Computed values

ScSb3Se3Te3 [No. 8] | PBE+D3(BJ) | average Sc-site bond length (5 nearest neighbors) 2.779 Å
ScSbS3 [C2/m] | PBE+D3(BJ) | average Sc-site bond length (5 nearest neighbors) 2.634 Å
AsSc3SeTe5 [No. 8] | PBE+D3(BJ) | average Sc-site bond length (5 nearest neighbors) 2.914 Å